Computed values

Crystal; Space group; Theory; Plasma frequency ωp [eV]; rms band velocity at the Fermi level [×10⁵ m/s]; Bulk resistivity × electron mean free path [×10⁻¹⁶ Ω m²]; Lowest free-carrier plasma energy [eV]; Maximum Drude plasma frequency [eV]; ρλ along the most favorable axis [×10⁻¹⁶ Ω m²]
La2CuZn4Ge3; P-4m2; r²SCAN; 2.97; 6.21; 37.7; 1.45; 3.49; 28.3